First-principles data

1. triclinic Ta3Nb3AsP5 (P1, triclinic), neutral Nb antisite on the P site (Nb_P) (site 2 of 5), 48-atom simulation cell: HSE06 calculated HOMO-LUMO gap 0.000 eV
2. InAl3As4 (P-4m2), neutral In-on-As antisite (site 2 of 5), 32-atom cell: PBEsol calculated HOMO-LUMO gap 0.000 eV